Computed values

compound, space group, case, theory, remark, result
a-InGaZnO (In:Ga:Zn = 2:3:1), -, "O atom (bonded to 1 In and 2 Ga; 3.18 Å from the defect) at an O vacancy (charge +2; the missing O was bonded to 2 In, 1 Ga and 1 Zn; nearest metals Ga at 1.7 Å, Zn at 2.1 Å, In at 2.4 Å, In at 2.5 Å and In at 3.5 Å)", LAK on r²SCAN geometries, such values missed their lab check; a learned potential made the glass; includes a lasting rearrangement of the glass, ¹⁷O quadrupolar coupling constant C_Q 3.88 MHz
HfO2:Sr (3.12 cat%) in the monoclinic P21/c phase with compensating V_O on 1.56% of sites, -, "clamped to the polar phase's (111) plane at +2% biaxial strain, in its own lowest orientation, one quasi-random Hf31SrO63 cell", DFT-LDA, not checked against measurements, total energy relative to the ferroelectric orthorhombic (Pca2_1) film -9.4 meV per formula unit
amorphous HfO2 surface bearing 6.7 OH groups per nm², -, "dimethylbis(methylcyclopentadienyl)hafnium adsorbed on a full inhibitor layer of (dimethylamino)trimethylsilane (bound by SiMe3(NMe2) + H* → SiC3H9* + C2H7N; 2.5 per nm²), 1.19 nm² cell", transition-state theory on rev-vdW-DF2//r²SCAN+rVV10, not checked against measurements; one patch of a glass that a learned potential made; with estimated vibrations, log10 of the molecular desorption rate constant in s⁻¹ at 150 °C 11.9
underdense amorphous InGaZnO4 of density 5.53 g/cm³, -, "O atom (bonded to 1 Ga and 2 Zn at 1.84 to 1.93 Å), defect-free, quenched sample 5", r²SCAN with semicore states, such values missed their lab check; a learned potential made the glass, ¹⁷O quadrupolar coupling constant C_Q 5.38 MHz
Zr(MeCp)2Me(OMe) adsorbed on α-cristobalite SiO2(101) with 4.9 single silanols per nm², -, "coverage 0.61 per nm², intact", rev-vdW-DF2//r²SCAN+rVV10, the same calculation in r2SCAN+rVV10 missed its lab check, adsorbate binding energy Eb (more negative = stronger binding) -1.00 eV
gas-phase reaction Al(N(CH3)2)F2 → Al(CH3N)F2 + CH3, -, -, rev-vdW-DF2//PBE0-D3(BJ), not checked against measurements, ΔH_rxn at 298 K 368.2 kJ mol⁻¹
4H-carborundum, P63mc, "interstitial Pt (Pt_i), net spin 0 μB at charge +2 and 1 μB at charge +1", HSE06 hybrid DFT, "such barriers missed their lab check, and real ones can be far lower", "classical hole-capture energy barrier from the crossing of the configuration-coordinate curves, initial charge +1 0.00 eV; activation barrier for capture of a hole at charge +1, Marcus model 0.00 eV"
adsorbed Mo(NH2)F on β-phase Mo2N(001) with a mixed Mo–N termination, -, -, r²SCAN+rVV10//rev-vdW-DF2, the same calculation in rev-vdW-DF2 missed its lab check, "formation energy referenced to solid Mo and gas-phase HF, NH3 and H2 -1.84 eV"
gas-phase reaction SiH3Br → SiH2Br + H, -, -, a collision-limit estimate on CCSD(T)//PBE0-D3(BJ), not checked against measurements, log10 of the upper limit to the high-pressure-limit rate constant (s⁻¹) at 200 °C -24.9; log10 of the upper limit to the high-pressure-limit rate constant (s⁻¹) at 300 °C -17.5; log10 of the upper limit to the high-pressure-limit rate constant (s⁻¹) at 400 °C -12.3
the aqueous cleavage of the Si-O bond of SiF3-OB(OH)2 (a cluster model of borosilicate glass) by F⁻, -, "3 further explicit waters, etchant at 1 mol/L, associative path", ωB97M-V/C-PCM//B3LYP-D4, this method missed its lab check, Gibbs free energy of activation ΔG‡ at 25 °C for the greatest climb from the reactants or any previously reached minimum 43.0 kJ mol⁻¹; log10 of the reaction rate per bond in 1/s from the Eyring equation at 25 °C with 1 M etchant 5.3
vacuum-separated Hf0.5Zr0.5O2 (100) slab containing 6 cation planes and constructed from the nonpolar orthorhombic structure (space group Pbcn), -, "indexed on a 4.9 × 5.7 × 5.2 Å cell, Hf and Zr in alternate planes, with 2 H2O taken up on each face per 30 Å² cell", one-shot HSE06 on r²SCAN+rVV10 orbitals and geometries, the same calculation in r2SCAN+rVV10 missed its lab check, "surface energy per unit area (mean of both faces, relative to the crystal and free H2O at 0 K) 0.0 J/m2; ΔE per adsorbed H2O with respect to the clean film (negative when adsorption is favored) -1.738 eV"
V_O + 2 H near the a-HfO2/a-InGaZn4O7 interface, -, 1.0 Å into the amorphous HfO2 from interface 1, HSE06 hybrid DFT, one site in one model; shallow levels aren't counted; the passivant doesn't stay bonded at the defect; the defect moves or rebonds away from this site; its depth differs with its charge, q for E_VBM ≤ EF ≤ E_CBM in a-InGaZn4O7 4 e